* O vacancy near the interface of the (001) face of monoclinic HfO2 on amorphous SiO2, 2.0 Å into the amorphous SiO2 from interface 1, at a site bonded to 2 Si: HSE06 (remark: one site in one model; a metastable level; a nearby site is lower; a lower state of another sort isn't counted; this method missed its lab check) +1/0 transition energy with respect to the valence-band top of monoclinic HfO2 4.03 eV, depth of the (+1/0) transition level below the m-HfO2 conduction-band edge 1.66 eV, defect level (+1/0) above E_V of a-SiO2 4.57 eV, (+1/0) charge transition level below the CBM of amorphous SiO2 2.90 eV